DFT results

(1-11) triclinic BaAg2GeSeS3 surface (P1, #1), terminated by SeS over BaAg2Ge, from the bulk band edges / r2SCAN+rVV10 / electron affinity 3.90 eV
(130) orthorhombic In2Te2S surface (Imm2, #44), terminated by In over Te, from the bulk band edges / DFT-HSE06 / electron affinity 4.73 eV
(10-1) monoclinic SrSnSiS4 surface (P21/m, #11), terminated by Sr over S, from the bulk band edges / DFT-r2SCAN / electron affinity 2.84 eV
(001) monoclinic KYGeS4 surface (P21, #4), terminated by K over S, from the bulk band edges / r2SCAN+rVV10 / electron affinity 1.57 eV
monoclinic Y2NiMnO6 (YNMO) (P21/c, #14), (111) surface, terminated by 3 O over O, from the bulk band edges / r2SCAN+U / electron affinity 4.44 eV
CrP4 (C2/c), (13-1) surface, ending in P over 2 P, from the bulk band edges / DFT-r2SCAN / electron affinity 4.61 eV
(100) cubic Zn8TeSe7 surface (F-43m, #216), terminated by a half-occupied layer of Zn over 4 Se, from the bulk band edges / DFT-r2SCAN / electron affinity 3.88 eV
(010) triclinic C6H3B3F9K3 surface (P-1, #2), terminated by F over KHF, from the bulk band edges / DFT-HSE06 / electron affinity 1.11 eV
orthorhombic VO(AsO4) (vanadyl arsenate) (Pnma, #62), (001) surface, terminated by 2 O (out of VO2) over V (out of VO2), O, As, 4 O, As, O, VO2 and VO2, from the bulk band edges / DFT-HSE06 / electron affinity 5.26 eV
RhSnS (P21/c), (100) surface, ending in S over Rh, from the bulk band edges / DFT-r2SCAN / electron affinity 5.00 eV
CsRb2SiF7 (P4/mbm), (210) surface, ending in CsF (out of CsSiF) over 2 F, Rb, F, Rb, Si (out of CsSiF), F and F, from the bulk band edges / DFT-HSE06 / electron affinity -1.02 eV
(001) orthorhombic Ba3CoRu2O9 surface (Cmcm, #63), terminated by a half-occupied layer of Co over BaO3, from the bulk band edges / r2SCAN+U / electron affinity 3.29 eV
RbSbBrF3 (P-1), (001) surface, ending in Br over Sb, from the bulk band edges / DFT-r2SCAN / electron affinity 2.63 eV
(110) monoclinic Mn5O8 surface (C2/m, #12), terminated by O over O and Mn, from the bulk band edges / r2SCAN+U / electron affinity 4.92 eV
(20-1) monoclinic TeSe2 surface (C2, #5), terminated by a half-occupied layer of Te over Se, from the bulk band edges / DFT-HSE06 / electron affinity 3.94 eV
(100) monoclinic Zn2Sn2AsP3 surface (C2, #5), terminated by a half-occupied layer of AsP over ZnSn, from the bulk band edges / DFT-r2SCAN / electron affinity 4.26 eV